Calculated properties

With transition-state theory on HSE06-D3(BJ)//r2SCAN+rVV10, we obtain for the reaction SiH3CH3(g) → SiH2CH3* + H* (dissociative adsorption) at the two atoms of one dimer (bare Si and bare Si) on 2×1 reconstruction of the clean Si(001) surface (2.36 nm² cell) (remark: r2SCAN+rVV10 missed its lab check on barriers) a log10 of the surface reaction rate constant in s⁻¹, starting from the adsorbed state, at 800 °C of 10.7 and a log10 of the surface reaction rate constant in s⁻¹, starting from the adsorbed state, at 1000 °C of 11.0.